{"formula": "ZnAg intermetallic", "sg": "P4/nmm, tetragonal", "xc": "LDA", "remark": "doubtful", "mean Fermi velocity [10⁵ m/s]": 12.07}
{"formula": "L21 ZrAu₂In", "xc": "vdW-DF2", "remark": "doubtful", "mean Fermi velocity [10⁵ m/s]": 6.025}
{"formula": "Cu₃Sn intermetallic", "sg": "I4/mmm, tetragonal", "xc": "SG4", "remark": "doubtful", "mean Fermi velocity [10⁵ m/s]": 9.859}
{"formula": "NiAu₃ intermetallic", "sg": "P4/mmm, tetragonal", "xc": "OFR2", "remark": "doubtful", "mean Fermi velocity [10⁵ m/s]": 4.313}
{"formula": "Ir2PtNi", "sg": "Pmmm", "xc": "HSE06", "mean Fermi velocity [10⁵ m/s]": 6.412}
{"formula": "PdAg₃ intermetallic", "sg": "Pm-3m, cubic", "xc": "HISS", "mean Fermi velocity [10⁵ m/s]": 11.77}
{"formula": "Cd2AgZn", "sg": "P4mm", "case": "on the lattice of Au2AgZn", "xc": "AM05", "remark": "doubtful", "mean Fermi velocity [10⁵ m/s]": 12.38}
{"formula": "AgAu intermetallic", "sg": "P4/nmm, tetragonal", "case": "on the lattice of AgIn", "xc": "r2SCAN-L", "remark": "doubtful", "mean Fermi velocity [10⁵ m/s]": 10.85}
{"formula": "InAuSb₂ (indium gold antimonide)", "sg": "Cmmm, orthorhombic", "xc": "r2SCAN", "remark": "doubtful", "mean Fermi velocity [10⁵ m/s]": 6.861}
{"formula": "Pt₂MgGa intermetallic", "sg": "P4/mmm, tetragonal", "xc": "mBEEF", "remark": "doubtful", "mean Fermi velocity [10⁵ m/s]": 8.469}
{"formula": "WPt", "sg": "Pmma", "xc": "LDA", "mean Fermi velocity [10⁵ m/s]": 4.088, "shear modulus (Hill average) [GPa]": 169.0, "Young's modulus (Hill average) [GPa]": 435.2, "Poisson's ratio (Hill average)": 0.287, "longitudinal speed of sound in a polycrystal [km/s]": 5.154, "transverse speed of sound in a polycrystal [km/s]": 2.815}
{"formula": "GeCu", "sg": "P6₃/mmc, hexagonal", "xc": "M06-SX", "remark": "doubtful", "mean Fermi velocity [10⁵ m/s]": 14.18}
{"formula": "CaPtLi2", "sg": "P4/mmm", "xc": "rev-vdW-DF2", "remark": "doubtful", "mean Fermi velocity [10⁵ m/s]": 4.981}
{"formula": "BaAu₃ intermetallic", "sg": "R-3m, rhombohedral", "xc": "vdW-DF-cx", "remark": "doubtful", "mean Fermi velocity [10⁵ m/s]": 7.204}
{"formula": "BaCuAs₂ (barium copper arsenide)", "sg": "R-3m, rhombohedral", "xc": "optB88-vdW", "remark": "doubtful", "mean Fermi velocity [10⁵ m/s]": 4.747}
{"formula": "Au₂PdIn intermetallic", "sg": "I-4m2, tetragonal", "xc": "HSE06", "remark": "doubtful", "mean Fermi velocity [10⁵ m/s]": 11.04}
{"formula": "InSn intermetallic", "sg": "P4/mmm, tetragonal", "xc": "PBEsol+SOC", "remark": "doubtful", "mean Fermi velocity [10⁵ m/s]": 10.43}
{"formula": "YAg", "sg": "P63/mmc", "xc": "r2SCAN", "remark": "doubtful", "mean Fermi velocity [10⁵ m/s]": 4.480}
{"formula": "TiTe₃ (titanium telluride)", "sg": "P4/mmm, tetragonal", "xc": "SCAN", "remark": "doubtful", "mean Fermi velocity [10⁵ m/s]": 8.298}
{"formula": "WMoPt₂ intermetallic", "sg": "P4/mmm, tetragonal", "case": "on the lattice of WMoRh2", "xc": "HSE03", "remark": "doubtful", "mean Fermi velocity [10⁵ m/s]": 4.892}
{"formula": "ScRhAu2", "sg": "P4/mmm", "xc": "AM05", "remark": "doubtful", "mean Fermi velocity [10⁵ m/s]": 4.512}
{"formula": "ZrIr2Li", "sg": "P4/mmm", "xc": "vdW-DF3-opt1", "remark": "doubtful", "mean Fermi velocity [10⁵ m/s]": 4.823}
{"formula": "Au₃Ge (gold germanide)", "sg": "Pm-3m, cubic", "xc": "rev-vdW-DF2", "remark": "doubtful", "mean Fermi velocity [10⁵ m/s]": 8.791}
{"formula": "BaZn3", "sg": "P4/mmm", "xc": "MS-PBEl", "remark": "doubtful", "mean Fermi velocity [10⁵ m/s]": 5.197}
{"formula": "Y2TeSe", "sg": "R3m", "case": "-1.5% uniaxial strain along [11-20]", "xc": "r2SCAN+SOC", "remark": "doubtful", "mean Fermi velocity [10⁵ m/s]": 2.939}
{"formula": "TaVMoRu intermetallic", "sg": "F-43m, cubic", "xc": "HSE06", "remark": "doubtful", "mean Fermi velocity [10⁵ m/s]": 3.167}
{"formula": "ScZrRuCu intermetallic", "sg": "F-43m, cubic", "xc": "revTPSS", "remark": "doubtful", "mean Fermi velocity [10⁵ m/s]": 4.122}
{"formula": "V₂CuSi (vanadium copper silicide)", "sg": "P4/mmm, tetragonal", "case": "on the lattice of V2CuAl", "xc": "revTPSS", "remark": "doubtful", "mean Fermi velocity [10⁵ m/s]": 3.743}
{"formula": "RuIrGa₂ intermetallic", "sg": "Fm-3m, cubic", "xc": "HISS", "remark": "doubtful", "mean Fermi velocity [10⁵ m/s]": 13.21}
{"formula": "TiZnIn2", "sg": "P4/mmm", "xc": "WC", "remark": "doubtful", "mean Fermi velocity [10⁵ m/s]": 5.666}
{"formula": "α-Ta₂C", "sg": "P-3m1, trigonal", "xc": "PBEsol", "remark": "doubtful", "mean Fermi velocity [10⁵ m/s]": 4.086}
{"formula": "Ti₂Rh intermetallic", "sg": "I4/mmm, tetragonal", "case": "-1.2% biaxial strain in the (001) plane", "xc": "LAK", "mean Fermi velocity [10⁵ m/s]": 4.447, "energy relative to the unstrained cell [meV/atom]": 4.458, "mean in-plane stress, positive in tension [GPa]": -3.487}